a bilayer of α-In2Se3-type In2S3 (fourfold side up) on α-In2Se3-type In2S3 (fourfold side down) sliding from AbBcA BaCcB to AbBcA CbAaC stacking (sites lettered from the bottom, anions in capitals) was studied in r2SCAN+rVV10 (remark: not checked against measurements; a layer's own planes slip at some shifts, so it may keep its form only by symmetry; a change to the β form may be easier than sliding), where its sliding barrier equals 21.46 meV per unit cell and its sliding barrier per area equals 1.657 meV/Å². a bilayer of α-In2Se3 (fourfold side up) on α-In2Se3 (fourfold side down) sliding from AbBcA BaCcB to AbBcA CbAaC stacking (sites lettered from the bottom, anions in capitals) was studied in rev-vdW-DF2 (remark: not checked against measurements; a layer's own planes slip at some shifts, so it may keep its form only by symmetry; sensitive to the choice of valence shells; a change to the β form may be easier than sliding), where its sliding barrier equals 23.88 meV per unit cell and its sliding barrier per area equals 1.676 meV/Å². a bilayer of α-In2Se3-type Ga2S3 (fourfold side down) on α-In2Se3-type Ga2S3 (fourfold side up) sliding from AcBbA BaAcB to AcBbA CbBaC stacking (sites lettered from the bottom, anions in capitals) was studied in LDA (remark: not checked against measurements; a change to the β form may be easier than sliding), where its sliding barrier (out of AcBbA CbBaC stacking) equals 13.83 meV per unit cell, its sliding barrier per area (out of AcBbA CbBaC stacking) equals 1.264 meV/Å² and its sliding barrier (out of AcBbA BaAcB stacking) equals 13.75 meV per unit cell. an antiparallel bilayer of GaSe-type AlTe on InSe sliding from AbbA BaaB to AbbA CbbC stacking (sites lettered from the bottom, anions in capitals, strained to a common lattice) was studied in r2SCAN+rVV10 (remark: not checked against measurements), where its sliding barrier (out of AbbA BaaB stacking) equals 17.39 meV per unit cell, its sliding barrier per area (out of AbbA BaaB stacking) equals 1.229 meV/Å², its sliding barrier (out of AbbA CbbC stacking) equals 16.38 meV per unit cell and its peak interlayer shear stress (out of AbbA BaaB stacking) equals 253 MPa. Within r2SCAN+rVV10, an antiparallel bilayer of ZrSe2 on GaSe sliding from AbbA BaC to AbbA CbA stacking (sites lettered from the bottom, anions in capitals, strained to a common lattice) (remark: not checked against measurements) is found to have a sliding barrier (out of AbbA CbA stacking) of 23.05 meV per unit cell, a sliding barrier per area (out of AbbA CbA stacking) of 1.873 meV/Å² and a sliding barrier (out of AbbA BaC stacking) of 7.49 meV per unit cell. Within rev-vdW-DF2, a bilayer of α-In2Se3-type Ga2Se3 (fourfold side down) on α-In2Se3-type Ga2Se3 (fourfold side up) sliding from AcBbA BaAcB to AcBbA CbBaC stacking (sites lettered from the bottom, anions in capitals) (remark: not checked against measurements; sensitive to the choice of valence shells; a change to the β form may be easier than sliding) is found to have a sliding barrier (out of AcBbA CbBaC stacking) of 19.00 meV per unit cell, a sliding barrier per area (out of AcBbA CbBaC stacking) of 1.513 meV/Å² and a sliding barrier (out of AcBbA BaAcB stacking) of 12.57 meV per unit cell. Within optB86b-vdW, R-stacked bilayer BN switching from Ab Bc to Ab Ca stacking by interlayer sliding (under a vertical pressure of 8 GPa, sites lettered from the bottom, anions in capitals) (remark: not checked against measurements; sensitive to the choice of valence shells) is found to have a sliding barrier of 13.64 meV per unit cell, a sliding barrier per area of 2.500 meV/Å² and a peak interlayer shear stress of 856 MPa. Within r2SCAN+rVV10, an antiparallel bilayer of boron phosphide on MoS2 sliding from AbA Ba to AbA Cb stacking (sites lettered from the bottom, anions in capitals, strained to a common lattice) (remark: not checked against measurements) is found to have a sliding barrier (out of AbA Cb stacking) of 25.64 meV per unit cell, a sliding barrier per area (out of AbA Cb stacking) of 2.918 meV/Å², a sliding barrier (out of AbA Ba stacking) of 0.26 meV per unit cell and a peak interlayer shear stress (out of AbA Cb stacking) of 534 MPa.